First-principles data

Compound & Space group & Case & Method & Electron affinity (EA) [eV] \\
\hline
ordered Ge0.5SiSn0.5C & I-4m2 & (100) facet, 3.5 Å film & WC & 3.73 \\
ordered Hf0.5Zr0.5O2 & Pc & (010) facet, 15.7 Å film & HSE06 & 3.03 \\